Simulation summary

r2SCAN gives tetragonal Al2MoTi [P4/mmm] a real part of the dielectric function at 633 nm of -3.0 and a dielectric loss factor ε″ at 633 nm wavelength of 24.